First-principles data

We ran ωB97X-D3(BJ) on the gas-phase oxidative addition of N$_{2}$H$_{4}$ to MoI$_{4}$ to form Mo(NH$_{2}$)$_{2}$I$_{4}$ and found that its Hirshfeld charge of Mo in the first reactant is 0.34 e, its length of the reacting N–N bond in the second reactant is 1.42 angstrom, its Mayer bond index of the reacting N–N bond of the second reactant is 1.08 and its q$_{Hirshfeld}$(N) at the reaction site in reactant 2 is -0.23 e.